Compound	System	Functional	Remark	Result
bare Ru(0001)	reaction Ru(tmm)(CO)3 → Ru(tmm)(CO)2* + CO* (Ru(tmm)(CO)3 = tricarbonyl(trimethylenemethane)ruthenium) at a full inhibitor layer of acetone (bound by acetone → C3H5O* + ½ H2; 4.4 per nm²), less one molecule per cell,, 1.57 nm² cell, gas at 10 Pa	transition-state theory on rev-vdW-DF2//r2SCAN+rVV10	not checked against measurements; a lower path may exist; from a constrained structure, not a true saddle; the inhibitors move aside, over an unknown barrier; the rate leaves out the wait in a deeper state, so may be far too fast; the top may be a constrained point on the way into the layer; with estimated vibrations	lg(r_net / s⁻¹) per site, competing pathways excluded, T = 150 °C -3.6; lg(r_net / s⁻¹) per site, competing pathways excluded, T = 250 °C -3.1; lg(r_net / s⁻¹) per site, competing pathways excluded, T = 350 °C -2.7
clean Cu(111) surface	reaction Ru(EtCp)(NC4H4) → C11H12NRu* + H* (by C-H scission; Ru(EtCp)(NC4H4) = (ethylcyclopentadienyl)(pyrrolyl)ruthenium) at a full inhibitor layer of aniline (bound by aniline → C6H6N* + ½ H2; 5.4 per nm²), less one molecule per cell,, 1.48 nm² cell, gas at 10 Pa	transition-state theory on rev-vdW-DF2//r2SCAN+rVV10	not checked against measurements; assumes that the H is carried off; the top may be a constrained point on the way into the layer; with estimated vibrations	lg(r_net / s⁻¹) per site, competing pathways excluded, T = 150 °C -22.7; lg(r_net / s⁻¹) per site, competing pathways excluded, T = 250 °C -18.5; lg(r_net / s⁻¹) per site, competing pathways excluded, T = 350 °C -15.6
β-Si3N4(0001) with 6.0 OH and 6.0 NH per nm²	reaction O-H* + Mo(PhEt)2 → O-Mo(PhEt)(PhEt·H)* (Mo(PhEt)2 = bis(ethylbenzene)molybdenum), 1.50 nm² cell, gas at 10 Pa	transition-state theory on rev-vdW-DF2//r2SCAN+rVV10	this method missed its lab check on sticking probabilities; a lower path may exist; the product can fall back, so it assumes a further step that takes 1 s; the slab has a lower form	lg(r_net / s⁻¹) per site, competing pathways excluded, T = 150 °C -14.2; lg(r_net / s⁻¹) per site, competing pathways excluded, T = 250 °C -14.4; lg(r_net / s⁻¹) per site, competing pathways excluded, T = 350 °C -14.5; lg(r_net / s⁻¹) per site, competing pathways excluded, T = 450 °C -14.6
amorphous HfO2 with 6.7×10¹⁴ OH/cm²	reaction O-H* + Hf(NO3)4 → O-Hf(NO3)3* + HNO3 at a full inhibitor layer of butanethiol (bound by BuSH + OH* → C4H9S* + H2O; 3.3 per nm²), less one molecule per cell,, 1.19 nm² cell, gas at 10 Pa	transition-state theory on rev-vdW-DF2//r2SCAN+rVV10	not checked against measurements; a higher saddle may lie on the way; an unconfirmed saddle; one patch of a glass that a learned potential made; with estimated vibrations	lg(r_net / s⁻¹) per site, competing pathways excluded, T = 150 °C 4.1; lg(r_net / s⁻¹) per site, competing pathways excluded, T = 250 °C 4.0; lg(r_net / s⁻¹) per site, competing pathways excluded, T = 350 °C 4.0
clean Mo(110) surface	reaction CH3O3S* → CH3O2S* + O* at a full inhibitor layer of methanesulfonic acid (bound by MeSO3H → CH3SO3* + ½ H2; 5.9 per nm²), 1.54 nm² cell	transition-state theory on optB88-vdW//r2SCAN+rVV10	r2SCAN+rVV10 missed its lab check on layers' densities and losses; faster ways of decomposing weren't searched; the product can fall back, so it assumes a further step that takes 1 s; the products may lie far above their lowest places; with estimated vibrations	lg(r_net / s⁻¹) per site, competing pathways excluded, T = 150 °C -0.8; lg(r_net / s⁻¹) per site, competing pathways excluded, T = 250 °C -0.7; lg(r_net / s⁻¹) per site, competing pathways excluded, T = 350 °C -0.5; lg(r_net / s⁻¹) per site, competing pathways excluded, T = 450 °C -0.5
amorphous SiO2 with 4.1 OH per nm², carrying the product of O-H* + Ru(acac)2(CO)2 → O-Ru(acac)(CO)2* + Hacac	reaction Ru(acac)(CO)2* + H2 → RuH(CO)2* + Hacac, 1.45 nm² cell, gas at 10 Pa	transition-state theory on rev-vdW-DF2//r2SCAN+rVV10	not checked against measurements; one patch of a glass that a learned potential made; the precursor's own reaction is doubtful; the slab has a lower form	lg(r_net / s⁻¹) per site, competing pathways excluded, T = 150 °C -0.8; lg(r_net / s⁻¹) per site, competing pathways excluded, T = 250 °C 0.0; lg(r_net / s⁻¹) per site, competing pathways excluded, T = 350 °C 0.3; lg(r_net / s⁻¹) per site, competing pathways excluded, T = 450 °C 0.5
Si(100)-(2×1) with two H per dimer, one on each dimer atom	reaction Si-H* + MoO2(acac)2 → Si-MoO2(acac)* + Hacac (MoO2(acac)2 = bis(acetylacetonato)dioxomolybdenum), 2.36 nm² cell, gas at 10 Pa	transition-state theory on HSE06-D3(BJ)//r2SCAN+rVV10	r2SCAN+rVV10 missed its lab check on sticking probabilities; with estimated vibrations	lg(r_net / s⁻¹) per site, competing pathways excluded, T = 150 °C -16.3; lg(r_net / s⁻¹) per site, competing pathways excluded, T = 250 °C -13.7; lg(r_net / s⁻¹) per site, competing pathways excluded, T = 350 °C -11.9; lg(r_net / s⁻¹) per site, competing pathways excluded, T = 450 °C -10.5
amorphous MoO3, OH coverage 4.1 nm⁻² (native MoOx model)	reaction MoCl5 → MoCl4* + Cl* at a full inhibitor layer of (dimethylamino)trimethylsilane (bound by SiMe3(NMe2) + H* → SiC3H9* + C2H7N; 2.7 per nm²), less one molecule per cell,, 1.46 nm² cell, gas at 10 Pa	transition-state theory on HSE06-D3(BJ)//r2SCAN+rVV10	not checked against measurements; a structure isn't fully relaxed; a surface atom is drawn up, over an unknown barrier; from a constrained structure, not a true saddle; one patch of a glass that a learned potential made; the product can fall back, so it assumes a further step that takes 1 s; with estimated vibrations	lg(r_net / s⁻¹) per site, competing pathways excluded, T = 250 °C -8.2; lg(r_net / s⁻¹) per site, competing pathways excluded, T = 400 °C -9.4; lg(r_net / s⁻¹) per site, competing pathways excluded, T = 550 °C -10.1
amorphous WO3 with 4.1 OH per nm² (a model of tungsten's native oxide), carrying the product of O-H* + Ru(dmpd)2 → O-Ru(dmpd)* + Hdmpd	reaction Ru(dmpd)* + H2 → RuH(dmpd)* + H* (with that H on an atom that held the fragment), 1.46 nm² cell, gas at 10 Pa	transition-state theory on optB88-vdW//r2SCAN+rVV10	not checked against measurements; an unconfirmed saddle; one patch of a glass that a learned potential made; the path was followed in a higher electronic state; the precursor's own reaction is doubtful; the product can fall back, so it assumes a further step that takes 1 s; with estimated vibrations	lg(r_net / s⁻¹) per site, competing pathways excluded, T = 150 °C -19.0; lg(r_net / s⁻¹) per site, competing pathways excluded, T = 250 °C -17.4; lg(r_net / s⁻¹) per site, competing pathways excluded, T = 350 °C -16.3; lg(r_net / s⁻¹) per site, competing pathways excluded, T = 450 °C -15.5
clean W(110) surface	reaction ZrCp(NMe2)3 → Zr(C5H5)(NMe2)2* + NMe2* (ZrCp(NMe2)3 = (cyclopentadienyl)tris(dimethylamido)zirconium) at a full inhibitor layer of butanethiol (bound by BuSH → C4H9S* + ½ H2; 6.1 per nm²), 1.48 nm² cell, gas at 10 Pa	transition-state theory on optB88-vdW//r2SCAN+rVV10	not checked against measurements; a surface atom is drawn up, over an unknown barrier; from a constrained structure, not a true saddle; the final products' energy is unknown; with estimated vibrations	lg(r_net / s⁻¹) per site, competing pathways excluded, T = 150 °C -116.3; lg(r_net / s⁻¹) per site, competing pathways excluded, T = 250 °C -95.4; lg(r_net / s⁻¹) per site, competing pathways excluded, T = 350 °C -81.1
Co native oxide surface model: wurtzite CoO(0001), 5.7 OH/nm², all bridging	reaction [C6H5N]H* + MoO2Cl2 → [C6H5N]MoOCl2(OH)* at a full inhibitor layer of aniline (bound by aniline + OH* → C6H6N* + H2O; 3.6 per nm²), 1.40 nm² cell, gas at 10 Pa	transition-state theory on HSE06-D3(BJ)//r2SCAN+rVV10	not checked against measurements; an unconfirmed saddle; its electronic state is in doubt; other bonds change too; the product can fall back, so it assumes a further step that takes 1 s; with estimated vibrations	lg(r_net / s⁻¹) per site, competing pathways excluded, T = 250 °C -10.1; lg(r_net / s⁻¹) per site, competing pathways excluded, T = 400 °C -4.9; lg(r_net / s⁻¹) per site, competing pathways excluded, T = 550 °C -4.0
TiN(111) surface with 1 ML of F at the lattice positions of the next N layer	reaction Ru(dmbd)(CO)3 → Ru(dmbd)(CO)2* + CO (Ru(dmbd)(CO)3 = tricarbonyl(2,3-dimethylbutadiene)ruthenium), 0.93 nm² cell, gas at 10 Pa	transition-state theory on r2SCAN+rVV10	this method missed its lab check on sticking probabilities; a higher saddle may lie on the way; an upper limit; the final products' energy is unknown; the product isn't quite the equation's	lg(r_net / s⁻¹) per site, competing pathways excluded, T = 150 °C -14.8; lg(r_net / s⁻¹) per site, competing pathways excluded, T = 250 °C -12.0; lg(r_net / s⁻¹) per site, competing pathways excluded, T = 350 °C -10.1; lg(r_net / s⁻¹) per site, competing pathways excluded, T = 450 °C -8.7
hydroxylated w-ZnO(0001) with 5.6 bridging OH nm⁻²	reaction O-H* + RuCp2 → O-Ru(C5H5)* + CpH (RuCp2 = bis(cyclopentadienyl)ruthenium), 1.08 nm² cell, gas at 10 Pa	transition-state theory on optB88-vdW//r2SCAN+rVV10	r2SCAN+rVV10 missed its lab check on sticking probabilities; the polar slab has an unscreened field	lg(r_net / s⁻¹) per site, competing pathways excluded, T = 150 °C -10.8; lg(r_net / s⁻¹) per site, competing pathways excluded, T = 250 °C -8.8; lg(r_net / s⁻¹) per site, competing pathways excluded, T = 350 °C -7.5; lg(r_net / s⁻¹) per site, competing pathways excluded, T = 450 °C -6.5
a-Si2N2O surface with 1.7 NH2 nm⁻², 3.4 OH nm⁻² and 3.4 NH nm⁻²	reaction N-H* + Ru(EtCp)2 → N-Ru(EtCp)* + EtCpH (Ru(EtCp)2 = bis(ethylcyclopentadienyl)ruthenium) at a full inhibitor layer of (dimethylamino)trimethylsilane (bound by SiMe3(NMe2) + H* → SiC3H9* + C2H7N; 2.5 per nm²), less one molecule per cell,, 1.18 nm² cell, gas at 10 Pa	transition-state theory on rev-vdW-DF2//r2SCAN+rVV10	not checked against measurements; its edge-sharing tetrahedra may be unusually reactive; one patch of a glass that a learned potential made; the slab has a lower form; with estimated vibrations	lg(r_net / s⁻¹) per site, competing pathways excluded, T = 150 °C -26.4; lg(r_net / s⁻¹) per site, competing pathways excluded, T = 250 °C -21.7; lg(r_net / s⁻¹) per site, competing pathways excluded, T = 350 °C -18.4
bare WC(0001), ending in W	reaction HfCl4 → HfCl3* + Cl* at a full inhibitor layer of (dimethylamino)trimethylsilane (bound by SiMe3(NMe2) → SiC4H12N* + CH3*; 1.1 per nm²), 0.88 nm² cell, gas at 10 Pa	transition-state theory on optB88-vdW//r2SCAN+rVV10	not checked against measurements; the product can fall back, so it assumes a further step that takes 1 s; with estimated vibrations	lg(r_net / s⁻¹) per site, competing pathways excluded, T = 150 °C -1.4; lg(r_net / s⁻¹) per site, competing pathways excluded, T = 250 °C -1.2; lg(r_net / s⁻¹) per site, competing pathways excluded, T = 350 °C -1.1
amorphous TiO2 with 4.1 OH per nm²	reaction O-H* + Ru(dmpd)2 → O-Ru(dmpd)* + Hdmpd (Ru(dmpd)2 = bis(2,4-dimethylpentadienyl)ruthenium), 1.46 nm² cell, gas at 10 Pa	transition-state theory on r2SCAN+rVV10	this method missed its lab check on sticking probabilities; an upper limit; one patch of a glass that a learned potential made	lg(r_net / s⁻¹) per site, competing pathways excluded, T = 150 °C 2.0; lg(r_net / s⁻¹) per site, competing pathways excluded, T = 250 °C 2.9; lg(r_net / s⁻¹) per site, competing pathways excluded, T = 350 °C 2.4; lg(r_net / s⁻¹) per site, competing pathways excluded, T = 450 °C 1.8
hydroxylated monoclinic ZrO2(-111) facet bearing 4.5 bridging OH groups per square nanometer	reaction MoCl5 → MoCl4* + Cl* at a full inhibitor layer of butanal (bound by butanal + H* → C4H9O*; 3.0 per nm²), less one molecule per cell,, 1.33 nm² cell, gas at 10 Pa	transition-state theory on r2SCAN+rVV10	not checked against measurements; an unconfirmed saddle; in the adsorbed product the ligand only bridges to the surface; other bonds change too; the true top may be higher; with estimated vibrations	lg(r_net / s⁻¹) per site, competing pathways excluded, T = 250 °C 4.1; lg(r_net / s⁻¹) per site, competing pathways excluded, T = 400 °C 4.1; lg(r_net / s⁻¹) per site, competing pathways excluded, T = 550 °C 4.0
clean Rh(111) surface	reaction HfCl4 → HfCl3* + Cl* at a full inhibitor layer of (dimethylamino)trimethylsilane (bound by SiMe3(NMe2) → SiC5H14N* + ½ H2; 2.0 per nm²), 0.99 nm² cell, gas at 10 Pa	transition-state theory on r2SCAN+rVV10	not checked against measurements; from a constrained structure, not a true saddle; r2SCAN+rVV10's magnetism here may be an artefact; the inhibitors move aside, over an unknown barrier; the product can fall back, so it assumes a further step that takes 1 s; the rate leaves out the wait in a deeper state, so may be far too fast; the top may be a constrained point on the way into the layer; with estimated vibrations	lg(r_net / s⁻¹) per site, competing pathways excluded, T = 150 °C 1.2; lg(r_net / s⁻¹) per site, competing pathways excluded, T = 250 °C 0.4; lg(r_net / s⁻¹) per site, competing pathways excluded, T = 350 °C -1.5